Calculated properties

(110) FeRu2Sn surface [Fm-3m] | r2SCAN | work function Φ: 4.47 eV
ThGe2 [Cmcm], (001) surface | r2SCAN | work function Φ: 3.71 eV
(110) MgNi2Sb surface [Fm-3m], treated as non-magnetic | PBEsol | work function Φ: 4.13 eV
(10-17) Au6Pd surface [R-3m] | r2SCAN | work function Φ: 5.16 eV
ZrRhP [Pnma], (210) surface | r2SCAN | work function Φ: 3.99 eV
ZrTi2Bi [Cmcm], (130) surface | r2SCAN | work function Φ: 3.39 eV
(111) B2CoFe2 surface [Cmmm] | r2SCAN | work function Φ: 5.04 eV
Cr2B (dichromium boride) [I4/mcm], (103)-oriented surface, treated as non-magnetic | r2SCAN | work function Φ: 4.52 eV [experiment: Cr2B (phase not stated): work function = 2.46 eV (thermionic emission)]
(112) D8m pentatungsten trisilicide surface | r²SCAN+rVV10 | work function Φ: 4.64 eV
(11-21) AlB2-type yttrium diboride surface | r2SCAN | work function Φ: 2.49 eV
(101) AgNbPd6 surface [Cmmm] | r2SCAN | work function Φ: 4.78 eV
(111) SiY2Zn5 surface [P21/m] | r²SCAN+rVV10 | work function Φ: 3.96 eV
(101) FeS5Sm2Sr surface [I4/mcm] | r2SCAN | work function Φ: 4.82 eV
Hf5Ge4 [Pnma], (021) surface | r2SCAN | work function Φ: 4.06 eV
(0001) Ag3Li3Sn surface [P63/m] | r²SCAN+rVV10 | work function Φ: 3.92 eV
(0001) Cu3Se3Tl surface [R-3] | r2SCAN | work function Φ: 3.88 eV
(210) Cr3Si-type AsV3 surface | r2SCAN | work function Φ: 4.28 eV
(001) Ge3V5 surface [I4/mcm] | r2SCAN | work function Φ: 4.01 eV
Zr3S [P42/n], (211) surface | r2SCAN | work function Φ: 3.58 eV
La3AlC3 [Pnma], (100) surface | r²SCAN+D4 | work function Φ: 2.51 eV
(11-22) SSb3Sc5 surface [P63/mcm] | r2SCAN | work function Φ: 3.53 eV
(013) La3Ni4Si4 surface [Immm], treated as non-magnetic | r2SCAN | work function Φ: 2.90 eV
SrRhAl4Si2 [P4/mmm], (101) surface | r2SCAN | work function Φ: 3.08 eV
(20-1) BiPbTl3 surface [C2/m] | r²SCAN+rVV10 | work function Φ: 3.87 eV